## surface reaction MoO2Br2_ads → MoO2Br_ads + Br_ads on Mo(321) with 12.6 × 10¹⁴ cm⁻² of preadsorbed NH, 1.11 nm² of surface per periodic cell
r²SCAN+rVV10//rev-vdW-DF2 results
remark: the same calculation in rev-vdW-DF2 missed its lab check on clean surfaces' barriers
saddle-point energy with respect to the gaseous reactant: -3.98 eV

## the reaction CH3OH* → CH2OH* + H* on Ru(0001) precovered with 1.9 chd per nm², 1.59 nm² cell, chd: 1,3-cyclohexadiene
optB88-vdW//rev-vdW-DF2 results
remark: the same calculation in rev-vdW-DF2 missed its lab check on clean surfaces' barriers; any barrier to entering the layer is left out
saddle-point energy with respect to the gaseous reactant: 0.15 eV

## surface reaction Rh(CH2CHCH2)(CO)2_ads → Rh(CH2CHCH)(CO)2_ads + H_ads on Rh(211) with 7.5 × 10¹⁴ cm⁻² of preadsorbed CO, 1.07 nm² of surface per periodic cell
RPBE//rev-vdW-DF2 results
remark: the barrier may be too high, as the path starts above the reactants' lowest state; the layer rearranges into a higher form than its reference, and a lower one may exist
saddle-point energy with respect to the gaseous reactant: 1.81 eV

## HCOOH* → CHOH* + O* on acac-precovered Ir(111) (3.1 acac/nm²), 1.61 nm² cell, acac: acetylacetonate
r²SCAN+rVV10//rev-vdW-DF2 results
remark: the same calculation in rev-vdW-DF2 missed its lab check on clean surfaces' barriers; the layer has a lower arrangement that the search missed; counts from the reactant's rearranged layer; the top may be too high, as its layer is in a higher form than the reactant's; the search may have missed a lower arrangement of the layer
saddle-point energy with respect to the gaseous reactant: 0.82 eV